Ga1 Mn3 Ni12 (space group P4/mmm) by r2SCAN meta-GGA => Ga magnetic moment -0.04 Bohr magnetons
NiPd2Pt2 (space group I4/mmm) by r2SCAN meta-GGA => Ni magnetic moment 1.11 Bohr magnetons, Pd magnetic moment 0.27 Bohr magnetons, Pt magnetic moment 0.38 Bohr magnetons
Ni9 V1 Zn2 (space group P4/mmm) by r2SCAN meta-GGA => V magnetic moment -0.22 Bohr magnetons
Th6Mn23-type Lu6Fe23 by r2SCAN meta-GGA => Lu magnetic moment -0.30 Bohr magnetons
Na2NiNpO6 (space group I4/mmm) by r2SCAN+U => Ni magnetic moment 1.01 Bohr magnetons, Np magnetic moment 0.13 Bohr magnetons
NaBiVCl6 (space group P-31c) by r2SCAN+U+rVV10 => V magnetic moment 2.50 Bohr magnetons
Pd5 Pt1 (space group P-6m2) by r2SCAN meta-GGA => Pt magnetic moment 0.32 Bohr magnetons
Ca2 Ir3 O8 (space group R-3m) by r2SCAN meta-GGA => Ir magnetic moment 0.14 Bohr magnetons
Cl12 Ge1 Pu7 (space group R-3) by r2SCAN+U => Ge magnetic moment -0.17 Bohr magnetons
Gd1 K1 O12 P4 (space group C2/c) by r2SCAN meta-GGA => Gd magnetic moment 6.89 Bohr magnetons
Co1 Fe1 Hf1 Ta1 (space group F-43m) by r2SCAN meta-GGA => Hf magnetic moment -0.18 Bohr magnetons, Ta magnetic moment -0.22 Bohr magnetons, Fe magnetic moment 1.45 Bohr magnetons, Co magnetic moment 1.43 Bohr magnetons
Rb2LiPuBr5 (space group Cmc21) by r2SCAN+rVV10 => Pu magnetic moment 5.45 Bohr magnetons
Al1 F6 Pu1 (space group Fm-3m) by r2SCAN+U => Pu magnetic moment 4.40 Bohr magnetons
Ca3 Mg1 N6 Np2 (space group C2/m) by r2SCAN meta-GGA => Np magnetic moment 1.76 Bohr magnetons
Li2CuRhO4 (space group P2/m) by r2SCAN meta-GGA => Cu magnetic moment 0.45 Bohr magnetons, Rh magnetic moment -0.41 Bohr magnetons
Na3 Pa1 S8 Y3 (space group R-3m) by r2SCAN meta-GGA => Pa magnetic moment 0.90 Bohr magnetons
F6 Na2 Nb1 (space group P42/mnm) by r2SCAN meta-GGA => Nb magnetic moment 0.47 Bohr magnetons
Ag1 Fe4 Ta1 (space group F-43m) by r2SCAN meta-GGA => Ta magnetic moment -0.88 Bohr magnetons, Fe magnetic moment 2.56 Bohr magnetons
Ag1 Ni1 O8 Tc2 (space group C2/m) by r2SCAN+U => Ni magnetic moment 1.61 Bohr magnetons, Tc magnetic moment -0.19 Bohr magnetons
RbLiCu2(SO4)2(OH)·H2O (space group Cm) by r2SCAN+U => Cu magnetic moment 0.38 Bohr magnetons
Co6 Fe1 Ni5 (space group Immm) by r2SCAN meta-GGA => Fe magnetic moment 2.98 Bohr magnetons
Fe3 Ge1 Mo2 (space group R-3m) by r2SCAN meta-GGA => Mo magnetic moment 0.06 Bohr magnetons, Fe magnetic moment 2.63 Bohr magnetons, Ge magnetic moment -0.06 Bohr magnetons
Sc4 Y1 (space group I4/mmm) by r2SCAN meta-GGA => Y magnetic moment 0.06 Bohr magnetons
Sn1 Ti6 V1 (space group Amm2) by r2SCAN meta-GGA => V magnetic moment -2.30 Bohr magnetons, Sn magnetic moment -0.04 Bohr magnetons